Calculated properties

According to r2SCAN, Sc4MgPdAl2 (R-3m) has a magnitude of the Pd quadrupole coupling constant of 78.5 MHz, a highest NQR transition frequency for Pd of 23.5 MHz, a main component Vzz of the EFG tensor at Al of 0.13 ×10²¹ V/m², a (Vxx − Vyy)/Vzz at the Al site of 0.00, a magnitude of the Al quadrupole coupling constant of 0.448 MHz and a highest NQR transition frequency for Al of 0.134 MHz.

According to r2SCAN, Hf2NiCu3 (P4mm) has a saturation magnetization of 0.034 T and a spin polarisation at the Fermi level of 9 %.

At the r2SCAN+rVV10 level, Rb2Na2SI2 (I4/mmm) shows a calculated Eg^dir of 2.75 eV and a calculated band gap including spin-orbit coupling of 2.71 eV.

At the r2SCAN level, La3Ir2PtZn3 (P-62m) shows a free-carrier plasma energy without interband screening of 3.31 eV, a lowest principal unscreened plasma frequency of 2.89 eV, a lowest-energy plasmon of 12.88 eV, a plasmonic quality factor −ε1/ε2 at 633 nm of 0.12, a solar absorptance αs (opaque) of 40 % and a luminous transmittance of a 10 nm thick film of 24 %.

At the r2SCAN+rVV10 shifted to the HSE06 gap level, Y4AgBiS8 (R3m) shows a real part of the refractive index at 589 nm with the electric field perpendicular to c of 2.65 and a real part of the refractive index for E ∥ c at 589 nm of 2.68.

According to r2SCAN+U+rVV10, Ag3Fe2Br8 (C2/m) has a magnetization M of 0.0 μ_B/atom.

According to HSE06, CsTlTcCl6 (P-31c) has a calculated bandgap of 3.0 eV.

At the r2SCAN level, YAsO (Imm2) shows a plasma frequency ωp of 3.65 eV, an RMS Fermi velocity of 8.79 ×10⁵ m/s, a product of resistivity and mean free path of 37.4 ×10⁻¹⁶ Ω m², an ωp,min of 1.06 eV, a plasma frequency along the direction where it is highest of 5.47 eV and a ρλ along the most favorable axis of 19.0 ×10⁻¹⁶ Ω m².

According to r2SCAN, ordered MgSe0.5S0.5 (I-42d) has a main component Vzz of the EFG tensor at Mg of -0.30 ×10²¹ V/m², a (Vxx − Vyy)/Vzz at the Mg site of 0.89, a magnitude of the Mg quadrupole coupling constant of 1.45 MHz, a highest NQR transition frequency for Mg of 0.391 MHz, a main component Vzz of the EFG tensor at Se of -1.19 ×10²¹ V/m² and a (Vxx − Vyy)/Vzz at the Se site of 0.00.

At the r2SCAN+rVV10 level, K2AgAlAs2 (Ibam) shows an energy above the ground-state hull of 6 meV per atom, an atomization energy per atom of 3.06 eV atom⁻¹ and a crystal density of 4.07 g cm⁻³.

According to r2SCAN, Au5InGe (P4/mmm) has an imaginary part of the interband dielectric function at 0.5 eV of 56, an imaginary part of the interband dielectric function at 0.75 eV of 31, an imaginary part of the interband dielectric function at 1 eV of 21, an imaginary part of the interband dielectric function at 1.25 eV of 19, an imaginary part of the interband dielectric function at 1.5 eV of 22 and an imaginary part of the interband dielectric function at 2 eV of 14.

At the r2SCAN + SOC level, PbInS2Br (P2_1/m) shows a r2SCAN Eg w/ SOC of 1.74 eV.

According to r2SCAN, Ba3PtZn3 (C2/m) has a Ba 5d partial density of states at the Fermi level per eV per Ba atom of 0.84, a Pt 5d partial density of states at the Fermi level per eV per Pt atom of 0.14 and a Zn 3d partial density of states at the Fermi level per eV per Zn atom of 0.005.

At the r2SCAN level, Cr2NiRh6 (Fmmm) shows a Cr 3d partial density of states at the Fermi level per eV per Cr atom of 0.78, a Ni 3d partial density of states at the Fermi level per eV per Ni atom of 0.84 and a Rh 4d partial density of states at the Fermi level per eV per Rh atom of 0.86.

At the r2SCAN level, La3TiAs5 (P6_3/mcm) shows a main component Vzz of the EFG tensor at La of -6.72 ×10²¹ V/m², a (Vxx − Vyy)/Vzz at the La site of 0.78, a magnitude of the La quadrupole coupling constant of 33.4 MHz, a highest NQR transition frequency for La of 6.71 MHz, a main component Vzz of the EFG tensor at Ti of -2.83 ×10²¹ V/m² and a (Vxx − Vyy)/Vzz at the Ti site of 0.00.

At the r2SCAN level, Nd3Tl (Pm-3m) shows a Nd-site m_spin magnitude (incl. SOC, excl. 4f moments) of 0.28 μ_B and a net spin magnetic moment with spin-orbit coupling, excluding 4f moments of 1.26 μB per formula unit.

At the r2SCAN level, Au2SiBi (R-3m) shows an Au 5d partial density of states at the Fermi level per eV per Au atom of 0.10, a Si 3p partial density of states at the Fermi level per eV per Si atom of 0.55, a Bi 6s partial density of states at the Fermi level per eV per Bi atom of 0.015 and a Bi 6p partial density of states at the Fermi level per eV per Bi atom of 0.51.

According to r2SCAN, YHfPd2 (R-3m) has a heat of formation of -0.7 eV atom⁻¹.

According to r2SCAN, Sr3LaAl3TaO12 (Amm2) has an average Bader charge of Sr of 1.62 e, an average Bader charge of La of 2.16 e, an average Bader charge of Al of 2.59 e, an average Bader charge of Ta of 3.00 e and an average Bader charge of O of -1.48 e.

At the r2SCAN level, PdPtAgAl (P4mm) shows a density of states at the Fermi energy including spin-orbit interaction of 0.26 per eV per atom.

At the r2SCAN level, CaY2Cu6 (P6/mmm) (remark: metallic, and in good metals electrons carry most of the heat) shows a K/μ of 4.17, a longitudinal acoustic velocity of 4.13 km/s, a transverse sound velocity of 1.76 km/s, an average sound speed v_avg of 1.99 km/s, a Debye characteristic temperature of 224 K and a minimum lattice thermal conductivity of 0.61 W/(m K).

According to r2SCAN, Sc6MgHf2 (P-6m2) has a V/N of 24 Å³/atom.

According to r2SCAN, Zr6PtSn2 (P-62m) has a free-carrier plasma energy without interband screening of 3.66 eV, a lowest principal unscreened plasma frequency of 2.23 eV, a lowest-energy plasmon of 15.54 eV, a plasmonic quality factor −ε1/ε2 at 633 nm of 0.01, a solar absorptance αs (opaque) of 44 % and a luminous transmittance of a 10 nm thick film of 27 %.

At the r2SCAN level, LiPdGaF6 (P-31c) shows a K/μ of 2.23, a longitudinal acoustic velocity of 5.32 km/s, a transverse sound velocity of 2.82 km/s, an average sound speed v_avg of 3.15 km/s, a Debye characteristic temperature of 417 K and a minimum lattice thermal conductivity of 1.2 W/(m K).